Computed values

CLaN in #12 by r²SCAN → average distance from the La site to its 4 nearest neighbors 2.530 angstrom